Calculated properties

compound & symmetry & case & functional & remark & result & experiment \\
\hline
BNiRh$_2$Sc & No. 123 & - & MACE-MPA-0 (machine-learned potential) & - & lowest zone-centre optic mode frequency (negative when imaginary) 100.9 cm⁻¹ & - \\
Ta2WCo & Fm-3m & on the lattice of Ta2WRu & HSE06 & - & electronic DOS in a window of about ±0.2 eV centered on the Fermi energy 0.451 states/eV per atom; spin polarization near the Fermi level 46.03 %; max. atomic spin moment m$_s$ 1.822 Bohr magnetons & - \\
B$_2$CTa$_6$Zr$_3$ & No. 12 & - & PBEsol & - & average distance between C and its 6 nearest neighbours 2.218 Å; average distance between B and its 6 nearest neighbours 2.274 Å & - \\
Al$_3$As$_2$InP$_2$ & No. 8 & - & HSE06 & - & E$_{form}$ -0.59 eV atom⁻¹ & - \\
Al$_2$GaInSSeTe$_2$ & No. 8 & - & optB86b-vdW & doubtful: it includes the strain energy of another functional's geometry & E$_{form}$ -0.51 eV atom⁻¹ & - \\
CaGeO3 perovskite & Pnma & - & r²SCAN+D3(BJ) & - & low-frequency dielectric constant 17.4 & static permittivity = 25 (perovskite, approximate, decompressed high-pressure phase, infrared reflectivity) \\
HgO$_6$V$_2$ & No. 12 & - & PBEsol & - & Hill shear modulus 21.91 GPa; Hill Young's modulus E$_H$ 52.95 GPa; Poisson's ratio (Voigt–Reuss–Hill average) 0.208; polycrystalline longitudinal sound velocity 3.373 km/s; transverse elastic wave velocity in the polycrystal 2.047 km/s & - \\
NaAgMgSnS4 & I-4 & - & HSE06 & doubtful & orientationally averaged effective hole mass (harmonic average) 0.821 m_e & - \\